When the nearest metal to an H on metal at interstitial H (charge -1) in low-density a-InGaZnO4 (ρ = 5.24 g/cm³) is calculated with HSE06 ΔSCF on r2SCAN geometries (remark: not checked against measurements; a learned potential made the glass; without the cell's charged background, about 0.2 eV higher per unit of positive charge; some sites include a lasting rearrangement of the glass; most sites probably have a lower form), the core-level In 3d binding-energy shift (relative to its element's mean in the defect-free film, mean over 10 sites where that is In) is -0.27 eV, the core-level In 3d binding-energy shift (relative to its element's mean in the defect-free film, lowest of 10 sites where that is In) is -0.64 eV, the core-level In 3d binding-energy shift (relative to its element's mean in the defect-free film, highest of 10 sites where that is In) is 0.46 eV, the core-level In 3d binding-energy shift (relative to its element's mean in the defect-free film, mean over the 5 sites where it's bonded to 4 O and 1 H) is -0.24 eV and the core-level In 3d binding-energy shift (relative to its element's mean in the defect-free film, mean over the 5 sites where it's bonded to 5 O and 1 H) is -0.30 eV.
When an In atom (neighbours O at 2.09, 2.19, 2.22 and 2.29 Å; H at 1.74 Å; nearest metal Zn at 2.92 Å; 1.74 Å from the defect) at interstitial H (charge -1; as H on metal; nearest metals In at 1.7 Å, In at 2.4 Å, In at 3.1 Å, Zn at 3.3 Å and Zn at 3.6 Å) in In-Ga-Zn oxide (amorphous, 4:2:3 metal atomic ratio) is calculated with HSE06 ΔSCF on r2SCAN geometries (remark: not checked against measurements; a learned potential made the glass; usually not the lowest form at this charge; without the cell's charged background, about 0.2 eV higher per unit of positive charge), the core-level In 3d binding-energy shift (relative to its element's mean in the defect-free film) is -0.27 eV.
We ran HSE06 ΔSCF on r2SCAN geometries on an In atom (neighbours O at 2.00, 2.02, 2.10 and 2.14 Å; nearest metal In at 3.19 Å) in amorphous In-Ga oxide (In:Ga = 1:1) (defect-free, quenched sample 4) (remark: not checked against measurements; a learned potential made the glass) and found that its core-level In 3d binding-energy shift (relative to its element's mean in the defect-free film) is -0.44 eV.
When a V_In center in c-In2O3 (charge -3, on the In site with 6 O at 2.18 Å, atom: In with 6 O at 2.08 to 2.31 Å, 3.3 Å from the defect) is calculated with HSE06 ΔSCF on r2SCAN geometries (remark: such values missed their lab check, which had only other elements), the core-level In 3d binding-energy shift (relative to the same site in the perfect crystal) is -1.29 eV and the core-level In 3d binding-energy shift (relative to the mean over In's sites in the perfect crystal) is -1.28 eV.
When an In atom (with a share of the trapped electrons; neighbours O at 2.08, 2.09, 2.18 and 2.25 Å; nearest metal In at 3.03 Å; 5.25 Å from the defect) at interstitial H (charge -1; as a hydroxyl; nearest metals In at 2.6 Å, In at 2.6 Å, In at 2.8 Å, In at 2.9 Å and In at 3.0 Å) in In-Ga-Zn oxide (amorphous, 10:1:1 metal atomic ratio) is calculated with r2SCAN ΔSCF (remark: not checked against measurements; a learned potential made the glass; it may ionize in a larger cell; metals trap two of the electrons, and in HSE06 such forms are almost never as stable as charge +1; includes a lasting rearrangement of the glass; without the cell's charged background, about 0.2 eV higher per unit of positive charge), the core-level In 3d binding-energy shift (relative to its element's mean in the defect-free film) is -0.12 eV.
When an In atom (neighbours O at 2.12, 2.17, 2.18, 2.19, 2.31, 2.31 and 2.52 Å; nearest metal Zn at 2.94 Å) in In-Ga-Zn oxide (amorphous, 2:1:3 metal atomic ratio) (defect-free quenched configuration #1) is calculated with HSE06 ΔSCF on r2SCAN geometries (remark: not checked against measurements; a learned potential made the glass), the core-level In 3d binding-energy shift (relative to its element's mean in the defect-free film) is -0.25 eV.
When an In atom (neighbours O at 2.10, 2.11, 2.12, 2.16 and 2.32 Å; nearest metal Zn at 3.07 Å) in In-Ga-Zn oxide (amorphous, 2:1:2 metal atomic ratio) (defect-free quenched configuration #1) is calculated with r2SCAN ΔSCF (remark: not checked against measurements; a learned potential made the glass), the core-level In 3d binding-energy shift (relative to its element's mean in the defect-free film) is -0.24 eV.
When a metal with a share of the trapped electrons at interstitial H (charge -1; with two electrons trapped on metals) in amorphous In-Ga-Zn oxide (In:Ga:Zn = 3:1:1) is calculated with LAK ΔSCF on r2SCAN geometries (remark: not checked against measurements; a learned potential made the glass; without the cell's charged background, about 0.2 eV higher per unit of positive charge; most sites may ionize in a larger cell; most sites include a lasting rearrangement of the glass; most sites are probably less stable than at charge +1), the core-level In 3d binding-energy shift (relative to its element's mean in the defect-free film, mean over 17 sites where that is In) is -0.46 eV, the core-level In 3d binding-energy shift (relative to its element's mean in the defect-free film, lowest of 17 sites where that is In) is -1.00 eV, the core-level In 3d binding-energy shift (relative to its element's mean in the defect-free film, highest of 17 sites where that is In) is -0.01 eV, the core-level In 3d binding-energy shift (relative to its element's mean in the defect-free film, mean over the 4 sites where it's bonded to 3 O) is -0.44 eV, the core-level In 3d binding-energy shift (relative to its element's mean in the defect-free film, mean over the 8 sites where it's bonded to 4 O) is -0.50 eV and the core-level In 3d binding-energy shift (relative to its element's mean in the defect-free film, mean over the 5 sites where it's bonded to 5 O) is -0.41 eV.